DFT results

Within PET-MAD-S 1.6 (machine-learned potential), InCdLaSr (space group F-43m) is found to have an E_form of -0.49 eV per atom.
Ta2Zr2GeSi (space group P4mm) was studied in r2SCAN, where its E_form equals -0.30 eV per atom.
Within r²SCAN+D3(BJ), CuInTe2 (space group R3m) is found to have an E_form of -0.28 eV per atom. When CuInTe2 (I-42d) is measured, the formation enthalpy is -107.1 kJ/mol.
InCdTlI2Br4 (space group C2) was studied in LDA, where its E_form equals -1.00 eV per atom.
Sn2Cu2Pd (space group P-6m2) was studied in MS0, where its E_form equals -0.18 eV per atom.
Within MS-B86bl, InLa2MgN (space group P4/mmm) is found to have an E_form of -0.74 eV per atom.
Al9NbTi2 (space group Fmmm) was studied in r²SCAN+rVV10 (remark: doubtful: it includes the strain energy of another functional's geometry), where its E_form equals -0.45 eV per atom.
GaCa2Sr (space group P4/mmm) was studied in LDA, where its E_form equals -0.23 eV per atom.
Within r2SCAN, AuZnSr4 (space group P4/mmm) is found to have an E_form of -0.26 eV per atom.
CuPt2Co (space group Pmmm) was studied in OFR2, where its E_form equals -0.12 eV per atom.
Ni9CoMn2 (space group P-3m1) was studied in HSE06, where its E_form equals -0.22 eV per atom.
GaNb2 (space group P-62m) was studied in LDA (remark: doubtful: it includes the strain energy of another functional's geometry), where its E_form equals -0.21 eV per atom.
Within PBEsol, Ga2Al3N4As (space group R3m) is found to have an E_form of -0.83 eV per atom.
Within TM, LaNiCuSi2 (space group I-4m2) is found to have an E_form of -0.74 eV per atom.
Ag2BaSiS4 (space group I222) was studied in PBEsol, where its E_form equals -0.94 eV per atom.
Within LAK, PtFeSrP2 (space group I-4m2) is found to have an E_form of -0.58 eV per atom.
Within optPBE-vdW, Sn3Ge2Pb7 (space group Cm) (remark: doubtful: it includes the strain energy of another functional's geometry) is found to have an E_form of 0.23 eV per atom.
In5Mg3Ir4 (space group P-43m) was studied in r²SCAN+rVV10, where its E_form equals -0.24 eV per atom.
AgNi2Pt3 (space group P4/mmm) was studied in PBEsol, where its E_form equals -0.04 eV per atom.
Within r2SCAN, HfPd2Cu (space group I4/mmm) is found to have an E_form of -0.65 eV per atom.
Ni2ZrLaGe2 (space group P-3m1) was studied in RPA@r²SCAN, where its E_form equals -0.78 eV per atom.
Mg5Cd2Te7 (space group R3m) was studied in optB86b-vdW (remark: doubtful: it includes the strain energy of another functional's geometry), where its E_form equals -0.73 eV per atom.
Within PET-OMat-S (machine-learned potential), SnCdCu2TeS3 (space group Cm) is found to have an E_form of -0.35 eV per atom.
Within optB88-vdW, ordered In0.6Ga0.2Al0.2Sb (space group Imm2) (remark: doubtful: it includes the strain energy of another functional's geometry) is found to have an E_form of -0.11 eV per atom.
La4Zr4Bi3Pb (space group I4mm) was studied in PET-MAD-S 1.6 (machine-learned potential), where its E_form equals -0.69 eV per atom.
Sc2PN (space group R-3m) was studied in MACE-MPA-0 (machine-learned potential), where its E_form equals -1.57 eV per atom.
YLuRu4Ge2Si2 (space group Amm2) was studied in AM05, where its E_form equals -0.75 eV per atom.
WInN3 (space group P21/m) was studied in PET-MAD-S 1.6 (machine-learned potential), where its E_form equals -0.21 eV per atom.
Within LDA, Zn4AgInSc6 (space group I4/mmm) (remark: doubtful: it includes the strain energy of another functional's geometry) is found to have an E_form of -0.41 eV per atom.
Within rMS-RPBEl, Co4MoTi5 (space group P4/mmm) (remark: doubtful: it includes the strain energy of another functional's geometry) is found to have an E_form of -0.32 eV per atom.
ordered Mg0.25Zn0.75Se (space group P-43m) was studied in PBEsol, where its E_form equals -0.79 eV per atom.
Within r2SCAN, Zr3SiC (space group Pm-3m) is found to have an E_form of -0.53 eV per atom.